Computed values

| compound | symmetry | system | functional | theoretical direct gap E$_{g}$,dir [eV] | expt. |
|---|---|---|---|---|---|
| anatase TiO$_{2}$ | No. 141 | - | r²SCAN0 | 5.070 | smallest direct gap 3.5 eV (anatase) |
| rhombohedral CsRb$_{2}$BiF$_{6}$ | No. 146 | +1% biaxial strain in the (0001) plane, other dimensions held | r2SCAN | 5.312 | - |
| trigonal HgZn$_{3}$Se$_{3}$Te | No. 156 | - | M06-SX | 0.343 | - |
| Sr3SnO4 | Amm2 | - | PBEsol | 1.985 | - |
| rhombohedral CdZnGa$_{4}$O$_{8}$ | No. 160 | - | N12-SX | 2.842 | - |
| Gd2S3-type Y$_{2}$O$_{3}$ | - | - | HSE06 | 4.292 | Y2O3 (Ia-3): band gap 5.6 eV (approximate) |
| Ga2S2Te | Cc | - | PBEsol | 1.628 | - |
| MgZn2S2Te | Imm2 | -2.4% uniaxial strain along [100] | MVS | 2.254 | - |
| monoclinic GeSi$_{7}$ | No. 8 | - | HSE06 | 1.441 | - |
| RbCdP | P-6m2 | - | HSE06 | 0.954 | - |
| rhombohedral RbBiIn$_{2}$Cl$_{6}$ | No. 146 | - | WC | 2.843 | - |
| chalcopyrite CuBSe2 | I-42d | -3% uniaxial strain along [110] | HSE06 | 2.534 | - |